Calculated properties

m-HfO2, pair made of Hf-site Ti and an O vacancy (TiHf–VO), charge -2, spin 1, on the O site with 4 Hf at a mean 2.20 Å, about C1 symmetry, nucleus: Hf with 6 O at 2.05 to 2.26 Å, 3.25 Å from the atom with the most spin by PBEsol on HSE06 geometries -> net unpaired spin inside the atomic Voronoi polyhedron 0.067 electrons